Simulation summary

At the PBEsol+D3(BJ) level, ordered Hg0.25Zn0.75Se0.5Te0.5 (Pmm2) shows a theoretical minimum direct band gap of 0.302 eV.
According to GFN1-xTB (tight binding), Ge3Si2C3 (Pm) ((100) in-plane biaxial strain of +2.4%) has a density of states N(E) averaged over approximately EF ± 0.2 eV of 0.041 states/eV per atom, an energy relative to the unstrained structure of 9.985 meV atom⁻¹ and an average in-plane stress (tensile positive) of 4.435 GPa.
According to PET-OMat-S (machine-learned potential), In2AuAg5 (C222) (uniaxial strain ∥ [010]: -1.6%) has an energy relative to the unstrained structure of 0.298 meV atom⁻¹ and a σ_uniaxial (tensile > 0) of -0.184 GPa.
According to CHGNet 0.3.0 (machine-learned potential), SiSn (Fm-3m) has an atomic volume of 24.1 Å³/atom.